Task: estimate the r2SCAN+U result for PbMg₇Mo₁₆O₃₂ in I4̄2m.
Answer: average volume per atom 12.3 Å³ per atom